At the DFT-r2SCAN level, tetragonal In2Pd3Zn (No. 123) (lattice fixed to that of Mg2Pd3Zn) shows an e-ph resistivity at room temperature (I ∥ ab) of 8.200 micro-ohm cm, a 300 K lattice-scattering resistivity along c of 7.842 micro-ohm cm, an electron-phonon coupling constant λ of 0.369 and an electron mean free path at room temperature of 15.11 nm.
At the DFT-HSE06 level, tetragonal ordered Mg0.5Cd0.5SiP2 (No. 82) (remark: doubtful: it includes the strain energy of another functional's geometry) shows an excess enthalpy over a mechanical mixture of I-42d CdSiP2 and I-42d MgSiP2 of -2.370 meV per atom.
At the DFT (LDA) level, monoclinic Sc6InGa2S3 (No. 12) (remark: doubtful: it includes the strain energy of another functional's geometry) shows a formation energy of -1.32 eV atom⁻¹.
At the SevenNet-l3i5 (machine-learned potential) level, Ti3AlN2 MAX phase shows a minimum optical phonon frequency ω_min at the Γ point (imaginary modes negative) of 61.45 cm^-1.
At the DFT-PBEsol level, cubic Ca6ZrSe2S6 (No. 225) shows an average electron effective mass of 0.59 mₑ.
At the SOGGA level, tetragonal ZrAgGa2 (No. 123) (under biaxial strain of +3% in the (001) plane) shows a density of states within about 0.2 eV of the Fermi energy of 0.360 states/eV per atom, an average electron speed at the Fermi level of 6.517 10⁵ m/s and an avg. in-plane stress (+ = tension) of 4.588 GPa.
At the DFT-r2SCAN level, monoclinic scandium aluminate (ScAlO3) (No. 11) (under biaxial strain of -3% in the (100) plane) shows an elastic strain energy of 17.72 meV per atom and an avg. in-plane stress (+ = tension) of -8.136 GPa.
At the WC level, half-Heusler ScPtSn shows a formation energy of -1.00 eV atom⁻¹.